Computed values

Task: estimate the HSE06 result for the (10-10) surface plane of BaIrRh2In4 in R-3m, rhombohedral (6.5 Å thick).
Answer: density of states within about 0.2 eV of the Fermi energy 0.456 states/eV per atom

Q: What does SCAN+rVV10 give for Sn substituting for Ga in Sc4Pd2AuGa in R-3m (1 in 4)?
A: The density of states within about 0.4 eV of the Fermi energy is 0.609 states/eV per atom.

Task: estimate the PET-OMat-S (machine-learned potential) result for GaAl4AsSb4 in R3m, rhombohedral.
Answer: second-order elastic constant C44 25.30 GPa, Poisson's ratio from the Hill-averaged bulk and shear moduli 0.259, Vickers hardness (empirical model) 4.284 GPa, v_L (polycrystal) 4.540 km s⁻¹, transverse wave speed c_T in a polycrystalline solid 2.588 km s⁻¹ and Debye temperature from elastic wave velocities 278.7 K

Task: estimate the optB88-vdW result for the (0 1 0) surface plane of Sr4RhAg in C2/c, monoclinic (14.4 Å thick).
Answer: density of states within about 0.2 eV of the Fermi energy 0.592 states/eV per atom

Task: estimate the rVV10 result for Zn_{S} (3-fold site) in Sb2AsS2 in C2/m, monoclinic (with 12.5% zinc).
Answer: density of states within about 0.4 eV of the Fermi energy 0.141 states/eV per atom

Q: What does vdW-DF-cx+SOC give for a thin (001)-oriented layer of Fe3Pt2 (thickness ≈ 9 Å, indexed as {100} in the underlying cubic cell, Ru substituted for the outermost Fe)?
A: The density of states within about 0.2 eV of the Fermi energy is 1.436 states/eV per atom, the highest spin moment of any atom is 2.824 μB and the magnitude of the largest atomic orbital magnetic moment is 0.095 μB.

Q: What does HSE06 give for the (1 1 0) surface plane of Mn2FeSn in F-43m, cubic (6.3 Å thick)?
A: The density of states within about 0.2 eV of the Fermi energy is 0.357 states/eV per atom, the electron spin polarization in an energy window around E_F is -19.24 % and the highest spin moment of any atom is 4.320 μB.

Task: estimate the BEEF-vdW result for Zn_{In} in La3RhAg2In3 in P31m, trigonal (1-in-9 replacement).
Answer: density of states within about 0.4 eV of the Fermi energy 0.945 states/eV per atom